First-principles data

BaBi2Co2O8 (space group R-3) | r²SCAN+U | largest atomic moment 2.60 μB | magnetisation 0.00 T | lead of parallel spins over the best other order -14 meV per magnetic atom
NiIr2S4 (space group Fd-3m) | r2SCAN meta-GGA | largest atomic moment 0.89 μB | magnetisation 0.00 T | size of the spin polarisation at Fermi level 0.00 % | lead of parallel spins over the best other order -39 meV per magnetic atom
Sc2Hf3GaSb3 (space group P63/mcm) | r²SCAN+rVV10 | largest atomic moment 0.27 μB | magnetisation 0.00 T | size of the spin polarisation at Fermi level 0.00 % | lead of parallel spins over the best other order -8 meV per magnetic atom
O2V (space group Pmma) | r²SCAN+U | largest atomic moment 0.85 μB | magnetisation 0.39 T | lead of parallel spins over the best other order 5 meV per magnetic atom
MgNi (space group Pm-3m) | r2SCAN meta-GGA | largest atomic moment 0.26 μB | magnetisation 0.08 T | size of the spin polarisation at Fermi level 42 % | lead of parallel spins over the best other order 5 meV per magnetic atom
ZnNi3O4 (space group Pm-3m) | r²SCAN+U | largest atomic moment 1.66 μB | magnetisation 0.00 T | lead of parallel spins over the best other order -111 meV per magnetic atom
Br8Mo6O3 (space group Pm-3m) | r2SCAN meta-GGA | largest atomic moment 0.22 μB | magnetisation 0.05 T | size of the spin polarisation at Fermi level 100 % | lead of parallel spins over the best other order 39 meV per magnetic atom
Nb3O8V3 (space group P21) | r²SCAN+U | largest atomic moment 2.19 μB | magnetisation 0.00 T | lead of parallel spins over the best other order -169 meV per magnetic atom